Calculated properties

antiperovskite ClNa3O by PBEsol+D3(BJ) => static relative permittivity 13